CsTaTe₃ (P6₃/mmc, no. 194) by r2SCAN+rVV10 => total magnetic moment per atom 0.00 Bohr magnetons per atom
Zn₉In(CN₂)₁₀ (P1, no. 1) by r2SCAN => formation energy -0.12 eV per atom
LiMg₃IrPtGa₂(1 0 1) surface (P-4m2, no. 115) by RPBE => adsorption energy of atomic hydrogen at the GGA-RPBE level -0.31 eV, RPBE adsorption energy of CH₃ 0.54 eV, E_ads(H) − E_ads(CH₃) (RPBE) -0.85 eV
Sr₂PaN₃ (Fddd, no. 70), neutral point defect V_N, nitrogen-rich environment by r2SCAN => formation enthalpy 3.62 eV
ScAlO3 perovskite (Pnma), interstitial Cl by the study of a defect (r2SCAN, against HSE06's band edges) => defect formation energy (DFE) with EF at the center of the band gap, under defect-favoring growth conditions 9.39 eV, Cl_i formation energy (EF at midgap, elemental Cl reference) 8.19 eV
Fe₁₀Pt₁₇Al₃ (P2/m, no. 10) by r2SCAN => maximum local magnetic moment 3.32 μB, magnetization 0.99 T, absolute DOS spin polarization at EF 34 %, energy of the lowest non-ferromagnetic order relative to the ferromagnetic state 38.7 meV per magnetic atom
KCuZrS3 (Cmcm) by HSE06 => volume per atom 21.8 Å³/atom
PtGeO₄ (Cmmm, no. 65) by r2SCAN => crystal density 9.07 g/cm³, signed distance to the hull of all other phases (positive above) 41 meV atom⁻¹, cohesive energy of the solid 4.67 eV per atom